formula & symmetry & functional & density of states within about 0.2 eV of the Fermi level [states/eV per atom] & spin polarisation near the Fermi level [%] & largest spin moment on one atom [μB] \\
\hline
VSnS4 & C2/m & LDA (VWN) & 0.511 & 33.07 & 0.531 \\